{"formula": "SiCl2 adsorbed on the Si-terminated (112) surface of tetragonal MoSi2", "xc": "RPBE//rev-vdW-DF2", "remark": "the same calculation in rev-vdW-DF2 missed its lab check on binding energies", "ΔG_ads (harmonic approximation, 200 °C, 10 Pa) [eV]": -0.09, "ΔG_ads (harmonic approximation, 300 °C, 10 Pa) [eV]": 0.17, "ΔG_ads (harmonic approximation, 400 °C, 10 Pa) [eV]": 0.43}
{"formula": "NO on Si-terminated NiSi2(111)", "xc": "RPBE//rev-vdW-DF2", "remark": "the same calculation in rev-vdW-DF2 missed its lab check on binding energies; the surface itself rearranges", "ΔG_ads (harmonic approximation, 200 °C, 10 Pa) [eV]": 0.32, "ΔG_ads (harmonic approximation, 300 °C, 10 Pa) [eV]": 0.59, "ΔG_ads (harmonic approximation, 400 °C, 10 Pa) [eV]": 0.85}
{"formula": "surface-bound H2O on (001)-oriented, Mo/N-terminated beta-phase Mo2N", "xc": "r2SCAN+rVV10//rev-vdW-DF2", "remark": "the same calculation in rev-vdW-DF2 missed its lab check on binding energies", "ΔG_ads (harmonic approximation, 200 °C, 10 Pa) [eV]": 0.18, "ΔG_ads (harmonic approximation, 300 °C, 10 Pa) [eV]": 0.39, "ΔG_ads (harmonic approximation, 400 °C, 10 Pa) [eV]": 0.60}
{"formula": "HF adsorbed on Ni-terminated δ-Ni2Si(100) (axes b < a < c)", "xc": "r2SCAN+rVV10//rev-vdW-DF2", "remark": "the same calculation in rev-vdW-DF2 missed its lab check on binding energies", "ΔG_ads (harmonic approximation, 200 °C, 10 Pa) [eV]": 0.57, "ΔG_ads (harmonic approximation, 300 °C, 10 Pa) [eV]": 0.77, "ΔG_ads (harmonic approximation, 400 °C, 10 Pa) [eV]": 0.96}
{"formula": "Ti(N(CH3)2)2Cl2 adsorbed on Si-terminated C54-TiSi2(111)", "xc": "rev-vdW-DF2", "remark": "this method missed its lab check on binding energies", "ΔG_ads (harmonic approximation, 200 °C, 10 Pa) [eV]": 0.01, "ΔG_ads (harmonic approximation, 300 °C, 10 Pa) [eV]": 0.36, "ΔG_ads (harmonic approximation, 400 °C, 10 Pa) [eV]": 0.70}
{"formula": "Al(CH3)3* on Mo(110)", "xc": "r2SCAN+rVV10//rev-vdW-DF2", "remark": "the same calculation in rev-vdW-DF2 missed its lab check on binding energies; some starts fell apart, so it may be short-lived", "ΔG_ads (harmonic approximation, 200 °C, 10 Pa) [eV]": -0.73, "ΔG_ads (harmonic approximation, 300 °C, 10 Pa) [eV]": -0.42, "ΔG_ads (harmonic approximation, 400 °C, 10 Pa) [eV]": -0.12}
{"formula": "Si3H8 adsorbed on Si-terminated HfSi(210) (axes b < c < a)", "xc": "r2SCAN+rVV10//rev-vdW-DF2", "remark": "the same calculation in rev-vdW-DF2 missed its lab check on binding energies; an adsorbate has partly split", "ΔG_ads (harmonic approximation, 200 °C, 10 Pa) [eV]": -1.14, "ΔG_ads (harmonic approximation, 300 °C, 10 Pa) [eV]": -0.83, "ΔG_ads (harmonic approximation, 400 °C, 10 Pa) [eV]": -0.52}
{"formula": "Cl atom adsorbed on the Al/Rh-terminated (110) surface of RhAl", "xc": "optB88-vdW//rev-vdW-DF2", "remark": "the same calculation in rev-vdW-DF2 missed its lab check on binding energies", "ΔG_ads (harmonic approximation, 200 °C, 10 Pa) [eV]": -2.51, "ΔG_ads (harmonic approximation, 300 °C, 10 Pa) [eV]": -2.31, "ΔG_ads (harmonic approximation, 400 °C, 10 Pa) [eV]": -2.10}